Simulation summary

We ran DFT (PBE) on tetragonal Pb2HfRuO6 [P4/mmm] and found that its spin polarisation near the Fermi level is -45.36 %.

When Ni is calculated with DFT (PBEsol), the spin polarisation near the Fermi level is -66.47 %, the shear modulus (VRH average) is 110.4 GPa, the E_VRH is 285.4 GPa, the C11 is 322.6 GPa, the C12 is 183.9 GPa and the C44 is 150.6 GPa. Experiment gives it a shear modulus of 77 GPa, a Young's modulus of 210 GPa (approximate), a C11 of 245 GPa (single crystal, 300 K), a C12 of 147.3 GPa (single crystal, 293 K, adiabatic) and a C44 of 125 GPa (cubic, single crystal, 298 K).